Simulation summary

When the Se_As defect in InAlPAs (P3m1, no. 156) (ε_biaxial = +1%, strain plane (0001) in the ordered-cell basis, Se doping level 25%) is calculated with PBEsol, the lattice constant a is 4.119 Å, the lattice constant c is 6.679 Å, the mean distance from the doped site to its 4 nearest neighbours is 2.632 Å and the change in volume per atom is 0.375 %. When the (001) ZnBi surface (Pbca, no. 61) (12.4-Å-thick slab) is calculated with PBE, the theoretical band gap is 0.00 eV. When CdAlGaSe4 (I-4, no. 82) is calculated with LAK, the energy of mixing from CdGa2Se4 and CdAl2Se4 in the I-4 structure is 0.529 meV/atom. When ordered In0.625Ga0.375Te (C2, no. 5) is calculated with LDA, the volume is 28.3 Å³ per atom.